At the r2SCAN-D4//ωB97X-D3(BJ) level, NbH3Cl2 + SiH4 → NbH4Cl + SiH3Cl (gas-phase ligand exchange) (remark: not checked against measurements) shows a ΔrH(298 K) of 131.1 kJ/mol.